AgHg2InS4 (space group I-42m), (001) surface, ending in half a plane of Hg over 2 S, from the bulk band edges; r2SCAN+rVV10; E<sub>vac</sub> − E<sub>VBM</sub>: 5.51 eV
PtTe<sub>2</sub> (space group P6<sub>3</sub>mc, no. 186); r2SCAN+rVV10; monolayer electron affinity χ: 4.12 eV; monolayer thickness excluding van der Waals radii: 2.81 Å; layer strain upon isolation from the bulk: -0.9 %; bulk layer spacing d: 5.72 Å; distance of closest approach between atoms of different layers: 3.74 Å
LaPdSbO<sub>6</sub> (space group P312, no. 149), Sb-on-Pd antisite defect; r2SCAN with HSE06 band edges (remark: further charges may be stable); unpaired-electron count n<sub>unp</sub> at a net charge of +1: 0.00; unpaired-electron count n<sub>unp</sub> at a net charge of 0: 1
ThNI (space group P4/nmm, no. 129), H interstitial; r2SCAN+rVV10 with HSE06 band edges; transition level ε(+1/-1) measured from the VBM: 2.40 eV; transition level ε(+1/-1) measured down from the CBM: 1.32 eV